Calculated properties

Formula; Space group; Case; Functional; Remark; Result
MnFePt4Ga2; P4/mmm; -; DFT-LDA; -; "orbital magnetic moment μ_L of the most magnetic species 0.063 μ_B; Hill-averaged Poisson ratio 0.355; speed of sound (longitudinal, polycrystalline) 4.581 km s⁻¹; transverse acoustic velocity v_T in polycrystalline form 2.174 km s⁻¹; Θ_D (elastic) 304.1 K"
inverse Heusler Mn2CoGe; F-43m; -2.25% biaxial strain in the (001) plane, other dimensions held; DFT-LDA; -; "orbital magnetic moment μ_L of the most magnetic species 0.011 μ_B; energy difference ΔE with respect to the unstrained lattice 18.94 meV/atom; mean in-plane normal stress in the tension-positive convention -13.14 GPa"
orthorhombic ZnNi5; #65; -; r2SCAN meta-GGA; doubtful; orbital magnetic moment μ_L of the most magnetic species 0.041 μ_B
tetragonal TiFe2Al; #123; -; rVV10; -; orbital magnetic moment μ_L of the most magnetic species 0.026 μ_B
tetragonal FeCo2Al; #123; -; DFT (PBEsol); -; orbital magnetic moment μ_L of the most magnetic species 0.055 μ_B
cubic CrRh3; #221; -2% biaxial strain in the (001) plane; DFT (PBEsol); -; "orbital magnetic moment μ_L of the most magnetic species -0.002 μ_B; energy difference ΔE with respect to the unstrained lattice 16.76 meV/atom; mean in-plane normal stress in the tension-positive convention -10.71 GPa"
tetragonal LiMnSb; #129; -; r2SCAN meta-GGA; "not the ground state; doubtful"; orbital magnetic moment μ_L of the most magnetic species 0.014 μ_B
cubic MnTe; #216; -0.75% biaxial strain in the (111) plane; DFT-LDA; -; "orbital magnetic moment μ_L of the most magnetic species 0.052 μ_B; energy difference ΔE with respect to the unstrained lattice 0.596 meV/atom; mean in-plane normal stress in the tension-positive convention -0.418 GPa"
MnAl6Ge2; P-62m; on the lattice of MnAl6Sn2; r2SCAN meta-GGA; doubtful; orbital magnetic moment μ_L of the most magnetic species 0.013 μ_B
orthorhombic MnAuNiAl; #47; -; DFT (PBEsol); not the ground state; "orbital magnetic moment μ_L of the most magnetic species 0.019 μ_B; VRH shear modulus G 61.84 GPa; Hill-averaged Young's modulus 164.7 GPa; Hill-averaged Poisson ratio 0.331; speed of sound (longitudinal, polycrystalline) 4.833 km s⁻¹; transverse acoustic velocity v_T in polycrystalline form 2.427 km s⁻¹"
cubic MoMnIrGe; #216; +1% uniaxial strain along [001]; DFT-LDA; -; "orbital magnetic moment μ_L of the most magnetic species 0.067 μ_B; energy difference ΔE with respect to the unstrained lattice 0.841 meV/atom; uniaxial normal stress (compression negative) 1.988 GPa"
tetragonal NbCoSe2; #115; +3.6% biaxial strain in the (001) plane, other dimensions held; DFT-LDA; -; "orbital magnetic moment μ_L of the most magnetic species 0.017 μ_B; energy difference ΔE with respect to the unstrained lattice 25.24 meV/atom; mean in-plane normal stress in the tension-positive convention 5.108 GPa"